1. ScGa2AlO6 (#146), (0001) plane strained biaxially by +3%: HSEsol theoretical E_g^dir 4.673 eV
2. WCu (#51), in the unit cell of WIr: DFT-PBE theoretical energy band gap 0.0 eV
3. HfZrTi2Si4 (#6): PET-OMat-S (machine-learned potential) modulus of rigidity (Hill average) 89.23 GPa, isotropic Young's modulus in the Voigt–Reuss–Hill (VRH) scheme 221.9 GPa
4. cubic RbCdF3 (Pm-3m), on the lattice of KCdF3: DFT-r2SCAN theoretical E_g^dir 5.705 eV
5. TiCo (Pm-3m), at 12 GPa: DFT-r2SCAN (remark: doubtful) magnetization M 0.4 Bohr magnetons per atom
6. BaFe2PbO6 (#123), ε_biax = -2.4% in the (001) plane, all other strains zero: DFT-r2SCAN magnetization M 0.8 Bohr magnetons per atom
7. GaScSi2O7 (C2): DFT-r2SCAN theoretical E_g^dir 4.877 eV
8. HfZrCl8 (#3): PET-OMAD-S+D3(BJ) (machine-learned potential) enthalpy of formation -1.9 eV per atom